Relaxed structures from a DFT study of As on N's site at the threading edge (a-type) dislocation in AlN (P63mc)

They can include metastable forms and reference structures, such as a clean host or a free molecule. Learned potentials proposed many of the starting structures, and made any amorphous part.

The defect in the dipole's cell (Al340AsN339, charge +1, net moment 1 μB), relaxed in r2SCAN:
680
Lattice="26.4386 0 -0.0002 1.6211 26.9622 -0.0001 0 0 9.9566" pbc="T T T"
Al 23.531 18.874 0.034
Al 20.923 18.98 0.108
Al 24.278 21.953 0.089
N 8.99 9.063 1.816
N 22.212 16.199 1.845
N 19.859 22.067 1.827
N 22.177 0.148 1.9
N 18.9 0.187 1.899
N 25.485 0.261 1.898
N 2.369 0.43 1.895
N 15.571 0.379 1.895
N 5.684 0.601 1.895
N 12.255 0.578 1.895
N 8.97 0.673 1.896
N 20.558 2.818 1.893
N 23.794 2.828 1.894
N 0.632 2.936 1.894
N 17.31 2.903 1.894
N 3.948 3.105 1.895
N 14.005 3.087 1.895
N 7.306 3.311 1.897
N 10.653 3.307 1.897
N 19.001 5.519 1.89
N 22.18 5.476 1.889
N 25.369 5.517 1.89
N 2.158 5.644 1.894
N 15.795 5.643 1.894
N 5.454 5.862 1.902
N 12.51 5.867 1.901
N 8.987 6.251 1.928
N 20.659 8.186 1.881
N 23.723 8.177 1.881
N 17.618 8.29 1.881
N 26.778 8.267 1.881
N 3.341 8.457 1.877
N 14.634 8.478 1.876
N 6.218 8.747 1.852
N 11.763 8.759 1.851
N 22.197 10.875 1.874
N 25.185 10.925 1.874
N 19.218 10.959 1.875
N 1.694 11.11 1.875
N 16.284 11.156 1.876
N 4.597 11.365 1.869
N 13.382 11.387 1.867
N 7.492 11.618 1.853
N 10.486 11.625 1.852
N 20.727 13.608 1.87
N 23.682 13.574 1.868
N 17.825 13.841 1.877
N 26.603 13.76 1.873
N 3.068 14.016 1.875
N 14.91 14.053 1.873
N 5.994 14.232 1.867
N 11.983 14.246 1.866
N 8.989 14.31 1.864
N 25.099 16.382 1.865
N 19.358 16.517 1.876
N 1.541 16.673 1.88
N 16.437 16.726 1.876
N 4.482 16.875 1.876
N 13.491 16.899 1.873
N 7.477 16.981 1.872
N 10.494 16.988 1.872
N 23.592 18.949 1.87
N 26.375 19.314 1.878
N 18.044 19.378 1.869
N 2.889 19.511 1.881
N 15.07 19.548 1.878
N 5.915 19.631 1.879
N 8.977 19.679 1.878
N 12.039 19.651 1.878
N 16.847 22.136 1.884
N 27.429 22.055 1.892
N 4.197 22.218 1.89
N 7.378 22.315 1.887
N 10.542 22.336 1.885
N 13.696 22.276 1.885
N 22.147 24.402 1.908
N 25.531 24.538 1.905
N 18.743 24.639 1.893
N 2.425 24.728 1.898
N 15.438 24.838 1.893
N 5.711 24.887 1.893
N 8.958 24.976 1.892
N 12.188 24.96 1.891
N 20.969 19.191 1.959
N 24.165 21.807 1.979
Al 18.921 2.01 2.472
Al 22.177 1.968 2.473
Al 25.455 2.062 2.475
Al 2.324 2.222 2.475
Al 15.62 2.184 2.472
Al 5.656 2.403 2.474
Al 12.293 2.385 2.472
Al 8.976 2.488 2.473
Al 20.581 4.622 2.474
Al 23.782 4.629 2.475
Al 0.571 4.729 2.476
Al 17.372 4.707 2.474
Al 3.845 4.892 2.478
Al 14.11 4.882 2.476
Al 7.203 5.101 2.497
Al 10.756 5.101 2.494
Al 19.104 7.316 2.478
Al 22.188 7.272 2.477
Al 25.28 7.311 2.478
Al 1.913 7.433 2.48
Al 16.052 7.438 2.479
Al 4.912 7.625 2.482
Al 13.067 7.633 2.48
Al 7.738 7.932 2.487
Al 10.248 7.938 2.487
Al 20.684 9.974 2.478
Al 23.706 9.964 2.478
Al 17.691 10.084 2.478
Al 26.714 10.057 2.478
Al 3.231 10.251 2.476
Al 14.751 10.278 2.474
Al 6.13 10.52 2.47
Al 11.853 10.533 2.469
Al 8.991 10.76 2.468
Al 22.197 12.648 2.478
Al 19.216 12.739 2.478
Al 25.191 12.7 2.478
Al 1.691 12.899 2.476
Al 16.299 12.954 2.474
Al 4.597 13.15 2.473
Al 13.386 13.174 2.471
Al 7.51 13.367 2.474
Al 10.471 13.373 2.473
Al 23.701 15.326 2.48
Al 20.707 15.366 2.48
Al 26.622 15.536 2.478
Al 17.826 15.635 2.475
Al 3.076 15.805 2.477
Al 14.909 15.842 2.473
Al 6.008 16.004 2.476
Al 11.969 16.018 2.474
Al 8.988 16.077 2.474
Al 22.205 17.906 2.48
Al 25.093 18.134 2.485
Al 19.423 18.314 2.491
Al 1.484 18.464 2.481
Al 16.499 18.513 2.473
Al 4.439 18.657 2.477
Al 13.522 18.681 2.473
Al 7.459 18.76 2.474
Al 10.5 18.767 2.473
Al 22.827 20.503 2.515
Al 18.33 21.129 2.463
Al 25.94 21.054 2.496
Al 2.657 21.283 2.474
Al 15.22 21.33 2.465
Al 5.818 21.412 2.472
Al 12.097 21.436 2.47
Al 8.964 21.463 2.471
Al 23.9 23.639 2.493
Al 20.39 23.758 2.476
Al 27.261 23.837 2.477
Al 17.024 23.922 2.464
Al 4.111 24.002 2.473
Al 7.354 24.104 2.472
Al 10.565 24.127 2.471
Al 13.776 24.066 2.469
Al 22.158 26.266 2.47
Al 25.481 26.349 2.477
Al 2.369 26.519 2.475
Al 18.812 26.456 2.467
Al 15.489 26.637 2.469
Al 5.681 26.681 2.472
Al 8.959 26.775 2.471
Al 12.212 26.761 2.47
N 7.706 7.841 4.339
N 10.279 7.844 4.339
N 11.85 10.504 4.35
N 8.992 10.73 4.324
N 7.519 13.347 4.348
N 10.464 13.354 4.348
N 22.228 17.846 4.316
N 25.08 18.124 4.348
N 18.92 2.027 4.384
N 22.175 1.982 4.385
N 25.454 2.084 4.384
N 2.324 2.249 4.384
N 15.619 2.209 4.382
N 5.66 2.429 4.388
N 12.291 2.408 4.387
N 8.978 2.509 4.388
N 20.582 4.632 4.378
N 23.781 4.641 4.378
N 0.567 4.746 4.379
N 17.376 4.72 4.379
N 3.84 4.913 4.383
N 14.116 4.9 4.383
N 7.22 5.133 4.391
N 10.744 5.13 4.39
N 19.11 7.314 4.37
N 22.188 7.273 4.37
N 25.275 7.312 4.37
N 1.898 7.426 4.367
N 16.068 7.428 4.367
N 4.88 7.601 4.36
N 13.099 7.606 4.359
N 20.682 9.966 4.366
N 23.707 9.958 4.365
N 26.719 10.045 4.365
N 17.686 10.069 4.365
N 3.237 10.232 4.363
N 14.747 10.257 4.363
N 6.135 10.492 4.351
N 22.196 12.638 4.362
N 19.202 12.722 4.363
N 25.204 12.685 4.361
N 1.706 12.881 4.364
N 16.285 12.933 4.364
N 4.612 13.13 4.36
N 13.375 13.153 4.359
N 20.695 15.343 4.358
N 23.712 15.305 4.355
N 26.633 15.522 4.363
N 17.814 15.611 4.365
N 3.086 15.787 4.366
N 14.902 15.827 4.364
N 6.016 15.99 4.36
N 11.963 16.005 4.359
N 8.988 16.066 4.357
N 19.408 18.267 4.363
N 1.472 18.449 4.371
N 16.514 18.509 4.368
N 4.434 18.649 4.37
N 13.527 18.674 4.367
N 7.458 18.756 4.367
N 10.501 18.763 4.366
N 22.729 20.581 4.439
N 18.399 21.145 4.367
N 25.891 21.06 4.4
N 2.635 21.289 4.388
N 15.245 21.333 4.375
N 5.81 21.419 4.379
N 12.107 21.44 4.375
N 8.965 21.47 4.375
N 23.879 23.648 4.4
N 20.381 23.739 4.378
N 17.044 23.938 4.383
N 27.246 23.853 4.392
N 4.105 24.021 4.385
N 7.353 24.12 4.381
N 10.569 24.14 4.379
N 13.785 24.079 4.38
N 22.15 26.273 4.392
N 25.475 26.368 4.391
N 2.366 26.545 4.386
N 18.812 26.482 4.378
N 5.682 26.706 4.385
N 15.492 26.66 4.384
N 8.962 26.796 4.383
N 12.214 26.78 4.383
Al 5.441 5.871 4.937
Al 12.522 5.876 4.935
Al 8.986 6.309 4.857
Al 8.991 9.004 4.938
Al 24.157 21.831 4.931
Al 18.898 0.229 4.963
Al 22.18 0.182 4.963
Al 25.49 0.293 4.964
Al 15.56 0.422 4.962
Al 2.372 0.461 4.963
Al 5.687 0.626 4.96
Al 12.249 0.604 4.959
Al 8.969 0.694 4.958
Al 20.559 2.843 4.961
Al 17.308 2.932 4.959
Al 23.798 2.853 4.961
Al 0.634 2.963 4.96
Al 3.948 3.133 4.958
Al 14.002 3.117 4.956
Al 7.306 3.338 4.951
Al 10.65 3.334 4.95
Al 19.005 5.53 4.959
Al 22.181 5.489 4.96
Al 25.367 5.531 4.959
Al 2.149 5.657 4.955
Al 15.803 5.655 4.953
Al 20.659 8.183 4.964
Al 23.723 8.175 4.964
Al 17.62 8.281 4.963
Al 26.778 8.261 4.963
Al 3.337 8.442 4.962
Al 14.639 8.461 4.961
Al 6.223 8.711 4.952
Al 11.759 8.722 4.952
Al 19.209 10.941 4.967
Al 22.197 10.862 4.968
Al 25.194 10.91 4.967
Al 1.706 11.09 4.965
Al 16.272 11.133 4.963
Al 4.612 11.341 4.96
Al 13.368 11.362 4.96
Al 7.505 11.588 4.957
Al 10.475 11.594 4.957
Al 23.692 13.549 4.971
Al 20.716 13.581 4.971
Al 26.621 13.738 4.967
Al 17.806 13.809 4.965
Al 3.088 13.991 4.964
Al 14.892 14.028 4.963
Al 6.011 14.21 4.962
Al 11.968 14.224 4.961
Al 8.989 14.292 4.959
Al 22.215 16.155 4.983
Al 25.11 16.356 4.975
Al 19.339 16.46 4.975
Al 1.557 16.648 4.969
Al 16.424 16.703 4.967
Al 4.494 16.856 4.967
Al 13.479 16.88 4.965
Al 7.481 16.969 4.964
Al 10.49 16.976 4.963
Al 23.561 18.91 4.951
Al 20.979 18.979 4.956
Al 26.362 19.288 4.987
Al 18.057 19.355 4.989
Al 2.882 19.497 4.975
Al 15.072 19.534 4.969
Al 5.914 19.625 4.969
Al 12.038 19.645 4.965
Al 8.977 19.676 4.965
Al 27.421 22.067 4.981
Al 4.194 22.23 4.97
Al 16.843 22.151 4.974
Al 7.378 22.325 4.965
Al 10.542 22.343 4.964
Al 13.698 22.282 4.965
Al 22.159 24.453 4.981
Al 25.535 24.571 4.973
Al 18.714 24.715 4.973
Al 2.427 24.756 4.968
Al 5.713 24.91 4.965
Al 15.43 24.864 4.964
Al 8.959 24.993 4.962
Al 12.185 24.977 4.961
Al 19.844 22.106 5.065
N 6.218 8.746 6.83
N 11.763 8.76 6.83
N 8.99 9.063 6.794
N 4.597 11.366 6.847
N 13.382 11.388 6.846
N 7.492 11.618 6.831
N 10.486 11.625 6.831
N 20.729 13.612 6.847
N 23.682 13.578 6.846
N 5.994 14.232 6.846
N 11.983 14.247 6.845
N 8.989 14.31 6.842
N 22.215 16.214 6.839
N 23.577 18.979 6.804
N 20.988 19.168 6.771
N 24.104 21.806 6.821
N 20.002 21.989 6.834
N 18.899 0.194 6.879
N 22.173 0.15 6.879
N 25.483 0.259 6.875
N 2.368 0.429 6.873
N 15.568 0.388 6.872
N 5.684 0.6 6.874
N 12.255 0.579 6.873
N 8.97 0.673 6.874
N 20.558 2.821 6.871
N 23.794 2.828 6.872
N 0.632 2.935 6.872
N 17.31 2.906 6.873
N 3.947 3.105 6.873
N 14.004 3.09 6.873
N 7.305 3.311 6.875
N 10.652 3.307 6.875
N 19.001 5.52 6.868
N 22.18 5.477 6.867
N 25.368 5.517 6.868
N 2.158 5.643 6.872
N 15.795 5.644 6.873
N 5.453 5.861 6.88
N 12.51 5.868 6.88
N 8.987 6.251 6.907
N 20.659 8.187 6.859
N 23.723 8.178 6.859
N 17.618 8.29 6.859
N 26.778 8.268 6.859
N 3.341 8.457 6.855
N 14.634 8.478 6.855
N 22.197 10.877 6.853
N 25.185 10.927 6.853
N 19.218 10.961 6.853
N 1.693 11.111 6.854
N 16.285 11.158 6.854
N 17.826 13.844 6.855
N 26.602 13.765 6.853
N 3.067 14.017 6.853
N 14.911 14.054 6.851
N 25.095 16.395 6.851
N 19.36 16.523 6.861
N 1.541 16.675 6.858
N 16.439 16.73 6.854
N 4.482 16.875 6.854
N 13.492 16.9 6.852
N 7.477 16.981 6.851
N 10.495 16.989 6.85
N 26.365 19.319 6.867
N 18.056 19.39 6.861
N 2.883 19.509 6.86
N 15.076 19.549 6.856
N 5.913 19.63 6.858
N 8.977 19.679 6.857
N 12.041 19.651 6.856
N 27.403 22.049 6.883
N 16.864 22.137 6.865
N 4.19 22.215 6.87
N 7.377 22.314 6.866
N 10.543 22.335 6.864
N 13.702 22.274 6.865
N 22.144 24.409 6.899
N 25.523 24.531 6.885
N 2.422 24.725 6.875
N 18.733 24.668 6.872
N 15.438 24.84 6.87
N 5.709 24.886 6.872
N 8.958 24.975 6.87
N 12.189 24.959 6.87
Al 22.548 20.548 6.968
Al 6.13 10.52 7.449
Al 11.854 10.534 7.448
Al 8.991 10.761 7.446
Al 13.387 13.175 7.45
Al 22.212 17.943 7.449
Al 19.46 18.339 7.438
Al 25.851 21.065 7.427
Al 18.412 21.163 7.43
Al 2.64 21.282 7.449
Al 15.237 21.332 7.447
Al 5.814 21.411 7.45
Al 12.101 21.436 7.448
Al 8.964 21.463 7.449
Al 23.888 23.598 7.444
Al 20.364 23.707 7.438
Al 17.032 23.928 7.442
Al 7.353 24.103 7.45
Al 10.566 24.126 7.449
Al 13.779 24.066 7.447
Al 25.476 26.345 7.449
Al 15.49 26.64 7.448
Al 8.959 26.775 7.449
Al 12.212 26.761 7.448
Al 18.921 2.012 7.451
Al 22.175 1.968 7.452
Al 25.454 2.061 7.452
Al 2.323 2.222 7.452
Al 15.618 2.188 7.451
Al 5.656 2.403 7.452
Al 12.293 2.386 7.45
Al 8.976 2.488 7.451
Al 20.581 4.623 7.453
Al 23.781 4.629 7.453
Al 0.571 4.728 7.454
Al 17.372 4.709 7.453
Al 3.845 4.892 7.456
Al 14.109 4.883 7.454
Al 7.202 5.101 7.475
Al 10.755 5.102 7.473
Al 19.104 7.317 7.456
Al 22.188 7.273 7.456
Al 25.28 7.312 7.456
Al 1.912 7.433 7.459
Al 16.052 7.439 7.457
Al 4.912 7.625 7.46
Al 13.066 7.634 7.458
Al 7.738 7.932 7.465
Al 10.248 7.939 7.465
Al 20.685 9.975 7.456
Al 23.706 9.965 7.456
Al 17.692 10.085 7.456
Al 26.713 10.058 7.456
Al 3.231 10.252 7.454
Al 14.751 10.279 7.452
Al 19.217 12.742 7.455
Al 22.197 12.65 7.456
Al 25.191 12.702 7.456
Al 1.69 12.901 7.454
Al 16.3 12.956 7.452
Al 4.597 13.151 7.451
Al 7.51 13.367 7.452
Al 10.471 13.374 7.451
Al 23.7 15.331 7.457
Al 20.709 15.373 7.458
Al 26.618 15.545 7.455
Al 17.829 15.64 7.454
Al 3.074 15.807 7.455
Al 14.912 15.845 7.452
Al 6.008 16.004 7.454
Al 11.97 16.019 7.452
Al 8.988 16.078 7.452
Al 25.055 18.164 7.45
Al 1.472 18.467 7.46
Al 16.512 18.521 7.454
Al 4.435 18.657 7.455
Al 13.527 18.683 7.451
Al 7.458 18.76 7.452
Al 10.501 18.768 7.451
Al 27.252 23.835 7.451
Al 4.108 24.001 7.451
Al 22.153 26.261 7.453
Al 2.367 26.518 7.451
Al 18.808 26.458 7.451
Al 5.68 26.68 7.45
N 19.109 7.314 9.348
N 22.188 7.274 9.349
N 25.276 7.313 9.348
N 1.899 7.427 9.345
N 16.067 7.427 9.345
N 4.88 7.601 9.338
N 13.099 7.606 9.338
N 7.706 7.841 9.317
N 10.279 7.845 9.317
N 20.682 9.966 9.344
N 23.707 9.958 9.344
N 26.719 10.046 9.343
N 17.685 10.068 9.343
N 3.236 10.233 9.341
N 14.747 10.257 9.341
N 6.134 10.492 9.329
N 11.85 10.504 9.328
N 8.992 10.73 9.303
N 22.195 12.638 9.34
N 19.2 12.72 9.34
N 25.202 12.687 9.34
N 1.705 12.883 9.342
N 16.284 12.932 9.342
N 4.611 13.131 9.338
N 13.374 13.153 9.337
N 7.518 13.348 9.327
N 10.464 13.354 9.326
N 20.687 15.338 9.334
N 23.709 15.306 9.332
N 26.63 15.528 9.34
N 17.807 15.608 9.343
N 3.083 15.79 9.344
N 14.9 15.827 9.342
N 6.015 15.99 9.339
N 11.962 16.005 9.337
N 8.987 16.067 9.336
N 22.187 17.863 9.32
N 25.045 18.144 9.328
N 19.409 18.267 9.337
N 16.507 18.507 9.346
N 4.43 18.649 9.348
N 13.526 18.675 9.345
N 7.457 18.756 9.345
N 10.5 18.764 9.344
As 22.144 20.978 9.341
N 18.397 21.158 9.345
N 18.92 2.027 9.363
N 22.175 1.986 9.363
N 25.458 2.092 9.361
N 15.617 2.211 9.362
N 2.325 2.251 9.362
N 5.66 2.43 9.366
N 12.291 2.409 9.365
N 8.977 2.509 9.366
N 20.582 4.633 9.357
N 23.781 4.643 9.357
N 0.568 4.748 9.357
N 17.376 4.72 9.358
N 3.84 4.914 9.361
N 14.115 4.9 9.361
N 7.22 5.133 9.369
N 10.744 5.13 9.368
N 1.458 18.453 9.351
N 25.86 21.085 9.378
N 2.633 21.288 9.363
N 15.247 21.335 9.356
N 5.81 21.419 9.357
N 12.107 21.441 9.353
N 8.965 21.47 9.353
N 23.936 23.69 9.386
N 20.344 23.784 9.357
N 17.038 23.945 9.363
N 27.254 23.864 9.37
N 4.106 24.022 9.363
N 7.354 24.12 9.359
N 10.569 24.14 9.358
N 13.784 24.08 9.359
N 22.153 26.278 9.375
N 25.486 26.395 9.365
N 2.369 26.549 9.364
N 18.805 26.487 9.366
N 5.683 26.707 9.363
N 15.49 26.661 9.362
N 8.962 26.796 9.362
N 12.213 26.78 9.361
Al 8.986 6.309 9.835
Al 18.895 0.226 9.936
Al 22.182 0.186 9.938
Al 25.497 0.306 9.941
Al 15.56 0.42 9.937
Al 2.374 0.464 9.941
Al 5.687 0.627 9.938
Al 12.249 0.604 9.936
Al 8.969 0.694 9.936
Al 20.559 2.843 9.939
Al 17.307 2.931 9.936
Al 23.799 2.855 9.938
Al 0.637 2.967 9.938
Al 3.949 3.135 9.936
Al 14.001 3.117 9.934
Al 7.306 3.339 9.929
Al 10.65 3.334 9.928
Al 19.005 5.53 9.937
Al 22.181 5.489 9.938
Al 25.367 5.532 9.937
Al 2.15 5.658 9.933
Al 15.803 5.654 9.931
Al 5.441 5.872 9.915
Al 12.521 5.876 9.914
Al 20.659 8.183 9.942
Al 23.723 8.175 9.942
Al 17.619 8.28 9.941
Al 26.778 8.262 9.941
Al 3.337 8.443 9.941
Al 14.638 8.46 9.939
Al 6.223 8.712 9.931
Al 11.759 8.722 9.93
Al 8.991 9.004 9.916
Al 19.208 10.94 9.944
Al 22.197 10.862 9.946
Al 25.193 10.911 9.945
Al 1.706 11.091 9.942
Al 16.272 11.132 9.941
Al 4.612 11.341 9.939
Al 13.368 11.362 9.938
Al 7.505 11.588 9.935
Al 10.475 11.594 9.935
Al 20.714 13.579 9.949
Al 23.691 13.55 9.949
Al 26.62 13.74 9.944
Al 17.804 13.808 9.942
Al 3.087 13.992 9.942
Al 14.892 14.028 9.94
Al 6.01 14.21 9.94
Al 11.967 14.224 9.939
Al 8.989 14.292 9.938
Al 22.206 16.15 9.946
Al 25.105 16.358 9.946
Al 19.331 16.461 9.941
Al 1.555 16.65 9.948
Al 16.422 16.703 9.943
Al 4.493 16.856 9.945
Al 13.478 16.881 9.942
Al 7.481 16.969 9.942
Al 10.49 16.976 9.941
Al 18.051 19.367 9.939
Al 15.07 19.537 9.945
Al 5.912 19.625 9.946
Al 12.037 19.645 9.943
Al 8.976 19.676 9.943
Al 19.982 22.028 9.911
Al 27.432 22.075 9.945
Al 4.195 22.23 9.946
Al 16.862 22.15 9.935
Al 7.378 22.325 9.943
Al 10.542 22.344 9.941
Al 13.7 22.283 9.94
Al 22.148 24.449 9.932
Al 25.56 24.612 9.943
Al 18.725 24.699 9.93
Al 2.433 24.762 9.946
Al 5.714 24.911 9.943
Al 15.432 24.863 9.939
Al 8.959 24.994 9.94
Al 12.185 24.978 9.939
Al 26.346 19.298 9.954
Al 2.877 19.496 9.951
